compound & space group & measured & method & result \\
\hline
ordered LaSc$_3$Sb$_{0.5}$As$_{3.5}$ & Imm2, #44 & - & r²SCAN & density 5.261 g/cm³; mean distance to the nearest neighbour 2.784 Å; lattice constant a 8.136 Å; lattice constant b 11.41 Å; lattice constant c 8.114 Å; mean distance from the La site to its 6 nearest neighbours 2.981 Å \\
GaCrF$_6$ & P3, #143 & - & HSE06 & density 3.982 g/cm³; mean distance to the nearest neighbour 1.900 Å; lattice constant a 5.083 Å; lattice constant c 13.18 Å \\
ordered K$_{0.5}$Na$_{0.5}$NbSe$_3$ & Cmm2, #35 & - & PBEsol & density 4.711 g/cm³; mean distance to the nearest neighbour 2.602 Å; lattice constant a 9.126 Å; lattice constant b 9.205 Å; lattice constant c 6.057 Å; mean distance from the Se site to its first shell of neighbours 2.636 Å \\
titanium(III) sulfide & R$\bar{3}$c, #167 & Ti2S3 (hexagonal): density 3.56 g/cm³ & r²SCAN & density 3.571 g/cm³; mean distance to the nearest neighbour 2.447 Å; lattice constant a 6.050 Å; lattice constant c 16.89 Å; mean distance from the Ti site to its 6 nearest neighbours 2.453 Å \\
TaAgI$_6$ & C2/m, #12 & - & HSE06+D3 & density 5.610 g/cm³; mean distance to the nearest neighbour 2.767 Å; lattice constant a 7.388 Å; lattice constant b 12.52 Å; lattice constant c 7.247 Å; β of the conventional cell 112.0 ° \\
Ag$_2$PtMg$_3$ & P4/mmm, #123 & - & r²SCAN & density 7.828 g/cm³; mean distance to the nearest neighbour 2.790 Å; lattice constant a 3.216 Å; lattice constant c 9.920 Å; mean distance from the Pt site to its 8 nearest neighbours 2.723 Å \\
Co$_2$LaGeSb & P4/nmm, #129 & - & r²SCAN & density 8.119 g/cm³; mean distance to the nearest neighbour 2.620 Å; lattice constant a 4.310 Å; lattice constant c 9.936 Å; mean distance from the Co site to its first shell of neighbours 2.483 Å \\
C$_{28}$F$_{14}$O$_6$ & P2$_1$/c, #14 & - & rVV10 & density 2.046 g/cm³; mean distance to the nearest neighbour 1.334 Å; lattice constant a 7.046 Å; lattice constant b 8.459 Å; lattice constant c 19.25 Å; β of the conventional cell 98.98 ° \\
Cu$_3$CdPd & C2/c, #15 & - & r²SCAN & density 9.880 g/cm³; mean distance to the nearest neighbour 2.613 Å; lattice constant a 4.514 Å; lattice constant b 13.97 Å; lattice constant c 4.523 Å; β of the conventional cell 105.2 ° \\
ordered Hg$_{0.25}$Zn$_{0.75}$Se$_{0.75}$Te$_{0.25}$ & Imm2, #44 & - & HSE06 & density 6.067 g/cm³; mean distance to the nearest neighbour 2.526 Å; lattice constant a 8.383 Å; lattice constant b 8.393 Å; lattice constant c 11.84 Å; mean distance from the Hg site to its 4 nearest neighbours 2.686 Å \\
Cs4Ca4AsPSb2 & C2 & - & r²SCAN & density 3.579 g/cm³; mean distance to the nearest neighbour 3.283 Å \\
BiBa$_2$Cl & R$\bar{3}$m, #166 & - & HSE06 & density 5.201 g/cm³; mean distance to the nearest neighbour 3.454 Å; lattice constant a 5.022 Å; lattice constant c 22.76 Å; mean distance from the Cl site to its 6 nearest neighbours 3.487 Å \\